formula & case & functional & remark & result \\
\hline
gas-phase reaction CH3CH(CH3)NCH2 → CH3CHCH3 + CH2N & - & r2SCAN+rVV10//PBE0-D3(BJ) & not checked against measurements & reaction enthalpy Δ$_{r}$H at T = 298 K 272.6 kJ mol⁻¹ \\
gas-phase reaction Sb(NiPr2)3 → Sb(NHiPr)(NiPr2)2 + propene & - & ωB97M-V//PBE0-D3(BJ) & not checked against measurements & reaction enthalpy ΔH$_{r}$ at T = 298 K 47.3 kJ mol⁻¹; ΔG$_{r}$ at 298 K and 1 bar -14 kJ mol⁻¹; ΔG$_{r}$ at 500 K and 1 bar -55 kJ mol⁻¹; ΔG$_{r}$ at 700 K and 1 bar -95 kJ mol⁻¹ \\
gas-phase reaction HfCpCl3 + SiH(OSiH3)3 → HfHCpCl2 + SiCl(OSiH3)3 & second reactant: a molecular model of a hydride; surface modeled: silica & CCSD(T)//ωB97X-D3(BJ) & not checked against measurements & enthalpy change of the reaction at 298 K 87.7 kJ mol⁻¹ \\
gas-phase reaction SiBrCl3 → SiBrCl2 + Cl & - & RPBE//PBE0-D3(BJ) & not checked against measurements & reaction enthalpy Δ$_{r}$H at T = 298 K 399.6 kJ mol⁻¹ \\
the gas-phase reaction SeH2 + NH3 → SeH(NH2) + H2 & - & PBE0-D3(BJ) & not checked against measurements & reaction enthalpy ΔH$_{r}$ at T = 298 K 106.4 kJ mol⁻¹; molar reaction entropy Δ_rS_m at 298 K and 1 bar -21 J/(mol K) \\
gas-phase reaction Sn(NEt2)4 → SnH(NEt2)3 + EtN=CHMe & - & ωB97M-V//PBE0-D3(BJ) & not checked against measurements & reaction enthalpy ΔH$_{r}$ at T = 298 K 79.0 kJ mol⁻¹; ΔG$_{r}$ at 298 K and 1 bar 17 kJ mol⁻¹; ΔG$_{r}$ at 500 K and 1 bar -25 kJ mol⁻¹; ΔG$_{r}$ at 700 K and 1 bar -67 kJ mol⁻¹ \\
gas-phase abstraction pathway from Nb(CH$_{3}$)$_{3}$Cl$_{2}$ + H to Nb(CH$_{3}$)$_{3}$Cl + HCl & - & ωB97M-V//ωB97X-D3(BJ) & this method missed its lab check on transition metals' reaction enthalpies & enthalpy change of the reaction at 298 K -66.9 kJ mol⁻¹; Δ$_{r}$G(100 °C, 1 bar) -93.6 kJ mol⁻¹; Δ$_{r}$G(200 °C, 1 bar) -101.2 kJ mol⁻¹; Δ$_{r}$G(300 °C, 1 bar) -108.6 kJ mol⁻¹; Δ$_{r}$G(400 °C, 1 bar) -115.9 kJ mol⁻¹ \\
the gas-phase ligand exchange SiH2I2 + Al(C2H5)3 → SiHI2CH2CH3 + AlH(C2H5)2 & - & ωB97M-V//ωB97X-D3(BJ) & not checked against measurements & enthalpy change of the reaction at 298 K -24.7 kJ mol⁻¹; Δ$_{r}$G(100 °C, 1 bar) -26.6 kJ mol⁻¹; Δ$_{r}$G(200 °C, 1 bar) -27.5 kJ mol⁻¹; Δ$_{r}$G(300 °C, 1 bar) -28.4 kJ mol⁻¹; Δ$_{r}$G(400 °C, 1 bar) -29.4 kJ mol⁻¹ \\
silylation channel of the gas-phase SiCl(CH$_{3}$)$_{3}$ + SiH$_{4}$ reaction leading to CH$_{3}$SiCl(CH$_{3}$)SiH$_{3}$ + CH$_{4}$ & - & r2SCAN-D4//ωB97X-D3(BJ) & not checked against measurements & enthalpy change of the reaction at 298 K 7.7 kJ mol⁻¹ \\
gas-phase reaction Al(CH3CH(CH3)O)(CH3)2 + SiH3OH → Al(CH3CH(CH3)O)(OSiH3)(CH3) + CH4 & second reactant: a molecular model of a lone silanol, in its smallest model; surface modeled: silica & CCSD(T)//ωB97X-D3(BJ) & not checked against measurements & enthalpy change of the reaction at 298 K -169.4 kJ mol⁻¹ \\
gas-phase abstraction reaction of H atoms with IrCl3 to give IrCl2 and HCl & - & CCSD(T)//ωB97X-D3(BJ) & the same calculation in ωB97M-V missed its lab check on transition metals' reaction enthalpies; strong spin-orbit coupling is left out & enthalpy change of the reaction at 298 K -187.9 kJ mol⁻¹ \\
gas-phase reaction SiH$_{2}$I$_{2}$ + HCOOH → SiHI$_{2}$OCHO + H$_{2}$ & - & CCSD(T)//ωB97X-D3(BJ) & - & enthalpy change of the reaction at 298 K -72.5 kJ mol⁻¹ \\